Simulation summary

Compound, Space group, Case, Method, DOS near EF (about ±0.4 eV) [states/eV per atom]
Ge3SrZn4, "P4/mmm, No. 123", "Hf-on-Sr substitution, with 25% hafnium", DFT (PBEsol), 0.263